First-principles data

[r²SCAN+U] Sr₂FePtO₆ (P2₁/c), calculated at 600 K: lattice thermal conductivity (a) = 1.5 W/(m K), lattice thermal conductivity (b) = 1.6 W/(m K), lattice thermal conductivity (c) = 1.4 W/(m K)